Computed values

r2SCAN+rVV10//rev-vdW-DF2 gives the reaction Rh(hfac)(CO)₂* → Rh(hfac)(CO)* + CO* on Rh(211) precovered with 5.6 O per nm² (1.78 nm² cell, hfac: hexafluoroacetylacetonate) (remark: the same calculation in rev-vdW-DF2 missed its lab check on clean surfaces' barriers; the slab's lower magnetic state isn't used; it binds differently on the clean surface) a transition-state destabilisation relative to the clean surface, both energies referenced to the gas (positive = less stable) of 2.08 eV.

r2SCAN+rVV10//rev-vdW-DF2 predicts that the surface reaction SiH₃N(CH₃)₂* → SiH₂N(CH₃)₂* + H* over CoSi(100) (Co/Si termination) at an acac coverage of 2.6 per nm² (1.56 nm² cell, acac: acetylacetonate) (remark: the same calculation in rev-vdW-DF2 missed its lab check on clean surfaces' barriers; the energy of spin polarization is rev-vdW-DF2's; the slab's lower magnetic state isn't used; it binds differently on the clean surface; the clean surface's cell may differ in width; the top lies below the separated reactants or products) has a transition-state destabilisation relative to the clean surface, both energies referenced to the gas (positive = less stable) of 1.79 eV.

optB88-vdW//rev-vdW-DF2 predicts that SiH(CH₃)₃* → Si(CH₃)₃* + H* on acac-precovered Mo(110) (2.3 acac/nm²) (1.75 nm² cell, acac: acetylacetonate) (remark: the same calculation in rev-vdW-DF2 missed its lab check on clean surfaces' barriers; the layer has a lower arrangement that the search missed; the clean surface's value is doubtful; the clean surface's cell may differ in width) has a transition-state destabilisation relative to the clean surface, both energies referenced to the gas (positive = less stable) of 0.32 eV.

rev-vdW-DF2 predicts that the reaction HCOOH* → COOH* + H* on Ru(10-15) precovered with 5.9 C2H5 per nm² (1.35 nm² cell) (remark: this method missed its lab check on clean surfaces' barriers; the layer has a lower arrangement that the search missed; the search may have missed a lower arrangement of the layer; the clean surface's value is doubtful) has a transition-state destabilisation relative to the clean surface, both energies referenced to the gas (positive = less stable) of 1.34 eV.

rev-vdW-DF2 predicts that the reaction Ir(MeCp)(chd)* → Ir(chd)* + (MeCp)* on Ir(211) precovered with 7.7 NH per nm² (1.82 nm² cell, chd: 1,3-cyclohexadiene) (remark: this method missed its lab check on clean surfaces' barriers; the barrier may be far too high, as the path may not begin at the reactant's lowest pose; it binds differently on the clean surface) has a transition-state destabilisation relative to the clean surface, both energies referenced to the gas (positive = less stable) of 2.92 eV.

rev-vdW-DF2 gives the reaction TiI4* → TiI3* + I* on Si-terminated C54-TiSi2(111) precovered with 3.7 N(CH3)2 per nm² (1.36 nm² cell) (remark: this method missed its lab check on clean surfaces' barriers; the surface itself rearranges; the layer rearranges into a higher form than its reference, and a lower one may exist; it binds differently on the clean surface; the clean surface's value is doubtful) a transition-state destabilisation relative to the clean surface, both energies referenced to the gas (positive = less stable) of 1.99 eV.

r2SCAN+rVV10//rev-vdW-DF2 gives the reaction SiH2I2* → SiHI2* + H* on Si-terminated CoSi2(111) precovered with 0.7 iPr-dad per nm² (1.49 nm² cell, iPr-dad: 1,4-diisopropyl-1,4-diazabutadiene) (remark: the same calculation in rev-vdW-DF2 missed its lab check on clean surfaces' barriers; the saddle is mainly another motion than the bond's breaking; the clean surface's cell may differ in width; the clean surface's value is doubtful) a transition-state destabilisation relative to the clean surface, both energies referenced to the gas (positive = less stable) of -0.12 eV.

optB88-vdW//rev-vdW-DF2 gives the reaction NiCp2* → Ni(Cp)* + (Cp)* on Ni/Si-terminated NiSi(111) precovered with 5.2 Cl per nm² (1.54 nm² of surface per periodic cell) (remark: the same calculation in rev-vdW-DF2 missed its lab check on clean surfaces' barriers; the layer rearranges into a higher form than its reference, and a lower one may exist; the search may have missed a lower arrangement of the layer; DFT didn't follow the whole path; the clean surface's value is doubtful) a transition-state destabilisation relative to the clean surface, both energies referenced to the gas (positive = less stable) of 0.73 eV.